Computed values

sodium lithium niobium oxide (NaLiNbO2) in #8, on the lattice of NaLiVO2; PBE; density of states within about 0.4 eV of the Fermi level 0.346 states/eV per atom